Computed values

MgLa2GeO6 (space group R-3), -1% biaxial strain in the (0001) plane by DFT-PBEsol (remark: doubtful) -> hole mass (harmonic mean over directions) 1.654 m_e
K2NiF4-type C2S by rMS-RPBEl -> hole mass (harmonic mean over directions) 1.182 m_e
2H-aluminium phosphide, -0.75% biaxial strain in the (0001) plane by GLLB-SC -> hole mass (harmonic mean over directions) 0.497 m_e
Si2H8N2 (space group P2_1/c) by PBEsol+D3(BJ) (remark: doubtful) -> hole mass (harmonic mean over directions) 4.670 m_e
YTeF (space group P6_3/mmc) by DFT-r2SCAN -> hole mass (harmonic mean over directions) 0.317 m_e
C18H4Cl4Sb4S4 (space group P-1) by rVV10 (remark: doubtful: the cells may differ in a second way, such as a distortion that only some of them made, so their differences needn't come from the stated change) -> hole mass (harmonic mean over directions) 2.717 m_e
C16H6Cl2N4 (space group P2_1/c), at 4 GPa by mBEEF -> hole mass (harmonic mean over directions) 1.991 m_e
high-temperature La2WO6, -2.25% biaxial strain in the (001) plane, other dimensions held by DFT-PBEsol (remark: doubtful) -> hole mass (harmonic mean over directions) 2.214 m_e
beta-oxygen (O), -2% biaxial strain in the (0001) plane by rVV10 (remark: doubtful) -> hole mass (harmonic mean over directions) 3.884 m_e
yttrium orthophosphate (space group P6_222) by DFT-r2SCAN (remark: doubtful) -> hole mass (harmonic mean over directions) 3.426 m_e
Li2BaSiO4 (space group I-42m), -1% biaxial strain in the (100) plane by TASK (remark: doubtful) -> hole mass (harmonic mean over directions) 1.236 m_e
Sr2HfTiO6 (space group I4/m) by DFT-r2SCAN (remark: doubtful) -> hole mass (harmonic mean over directions) 1.753 m_e
PbFI, 2D sheet by DFT-PBEsol (remark: doubtful) -> hole mass (harmonic mean over directions) 0.464 m_e
Ag3AuHg2O8 (space group P-1), -1% uniaxial strain along [100] by DFT-PBEsol -> hole mass (harmonic mean over directions) 2.551 m_e, energy relative to the unstrained cell 0.432 meV/atom, uniaxial stress, positive in tension -0.927 GPa
MoIn2SbO8 (space group Cmmm) by DFT-r2SCAN -> hole mass (harmonic mean over directions) 0.943 m_e, largest spin moment on one atom 0.863 μB
CuAg3Hg2Si2S8 (space group P1), at 1 GPa by AM05 -> hole mass (harmonic mean over directions) 0.730 m_e
SnV2O6 (space group C2/c) by DFT-r2SCAN -> hole mass (harmonic mean over directions) 0.367 m_e, median energy of the optical transitions 2.196 eV
SiHBr3 (space group P6_3) by MVS -> hole mass (harmonic mean over directions) 2.712 m_e
Ag2InF5 (space group Cmcm), +1% biaxial strain in the (010) plane by DFT-PBEsol -> hole mass (harmonic mean over directions) 3.220 m_e
C6H8O4 (space group P1), +1.2% biaxial strain in the (010) plane by rVV10 (remark: doubtful) -> hole mass (harmonic mean over directions) 4.657 m_e
C10H22Cl4Se2Sn (space group C2/c), at 2 GPa by HSE06+D3 (remark: doubtful) -> hole mass (harmonic mean over directions) 5.188 m_e
zinc(II) selenide (space group P6_3mc), on the lattice of ZnS by DFT-r2SCAN -> hole mass (harmonic mean over directions) 0.323 m_e; vs experiment: unstrained ZnSe (F-43m): hole mass 0.6 m_e (density-of-states)
Zn8S6TeSe (space group Pm) by DFT-PBEsol -> hole mass (harmonic mean over directions) 0.304 m_e
Li2MnSiSe4 (space group I-42m) by MS2 (remark: doubtful) -> hole mass (harmonic mean over directions) 1.889 m_e